Compound; Symmetry; Method; n (E ∥ a, λ = 589 nm); Real part of the refractive index for E ∥ b at 589 nm; n (E ∥ c, λ = 589 nm)
Cu2SiTe2Se; Cmc21, orthorhombic; r2SCAN shifted to the HSE06 gap; 3.56; 3.45; 3.13